DFT results

## CrCsH3 [I4/mcm]
r²SCAN+rVV10 results
electron effective mass m*: 1.13 m₀

## CuBr [Fm-3m]
PBEsol results
net magnetic moment μ: 0.00 μB/atom